Simulation summary

## InAl5As6 [C2], Ga substituting for In, 1 in 4
PBEsol results
energy of substitution: -0.24 eV

## ordered Cs0.8K0.2Au (110) [P4/mmm, no. 123], thickness t = 8.8 Å
WC results
E_vac − E_CBM: 2.58 eV